Calculated properties

Formula, Symmetry, Case, Theory, Calculated direct band gap [eV], experimental value
In3AlO6, R3, "-2.4% uniaxial strain along [0001], other dimensions held", HSE06@PBE, 3.357, -
4H-zinc sulphide, -, -, HSE06@PBE, 3.197, band gap = 3.85 eV (4H)
ordered Na₀.₇₅Li₀.₂₅S, P-6m2, "-3% uniaxial deformation along [0001], cell otherwise fixed", GW (G0W0@PBE), 2.929, -
ordered AlP₀.₂₅As₀.₇₅, Pmm2, fixed Ga₄PAs₃ cell, PBE0, 2.761, -
Mg₂Ti₃O₈, P6₃mc, fixed Mg₂Zr₃O₈ cell, PBE0, 4.794, -
LaScSi₂O₇, C2, fixed LuScSi₂O₇ cell, r2SCAN meta-GGA, 5.776, -
ordered W₀.₅Mo₀.₅Te₂, P-3m1, +0.75% isotropic strain within the (0001) plane, HSE06@PBE, 1.386, -
BiSb3Te6, -, sheet, DFT-LDA, 0.907, -